Calculated properties

[RPBE//rev-vdW-DF2] splitting of H2* into 2 H* on Si-terminated tetragonal WSi2(112) with Cl precoverage of 8.0 per nm², surface cell area 1.24 nm² (remark: the surface itself rearranges; the layer rearranges into a lower form than its reference; the layer has a lower arrangement that the search missed; may include a further rebuilding of the surface; the products may have a lower form, or attract; the saddle is mainly another motion than the bond's breaking): Ea of the reverse step, with the products adsorbed apart as the reference = 0.43 eV